DFT results

Task: estimate the ωB97X-D3(BJ) result for the transition state of the gas-phase ligand exchange Ti(N(CH3)2)4 + Al(CH3)2Cl → Ti(N(CH3)2)3Cl + Al(N(CH3)2)(CH3)2 (singlet path).
Answer: bond-forming Al···N distance 1.85 Å and Mayer bond order of the developing aluminum–nitrogen bond 0.85

Q: What does B3LYP-D4/C-PCM give for the transition state for acid hydrolysis of the Al-N bond of AlCl2(H2O)-NHAl(OH)2(H2O) (an AlN cluster model) by H3O⁺ in water (3 further explicit waters, etchant at 1 mol/L, hydrolysis; at this point: Al-N breaks)?
A: The Al-N bond distance (bond to the leaving group) is 3.254 Å and the absolute value of the imaginary frequency is 127 cm⁻¹.

Q: What does B3LYP-D4/C-PCM give for the first transition state encountered when HF and H3O⁺ jointly cleave the Al-N bond of AlCl2(H2O)-NHAl(OH)2(H2O) (a cluster representing AlN) in aqueous solution (3 further explicit waters, etchant at 1 mol/L, its parts already together, a path on which the metal first binds the new group; at this point: Al-F forms)?
A: The Al-N bond distance (bond to the leaving group) is 1.894 Å, the absolute value of the imaginary frequency is 139 cm⁻¹, the d(Al–F) of the forming bond is 2.595 Å and the angle between the incoming and leaving groups at the reaction center is 77 °.

Q: What does B3LYP-D4/C-PCM give for the first activated complex in the rupture of the Al-N bond of the AlN model cluster Al(NH2)2(NH3)-NHAl(NH2)2(NH3) by the F⁻ anion in aqueous medium (3 further explicit waters, etchant at 1 mol/L, a path on which the metal first binds the new group; at this point: Al-F forms)?
A: The Al-N bond distance (bond to the leaving group) is 1.901 Å, the absolute value of the imaginary frequency is 138 cm⁻¹, the d(Al–F) of the forming bond is 2.627 Å and the angle between the incoming and leaving groups at the reaction center is 75 °.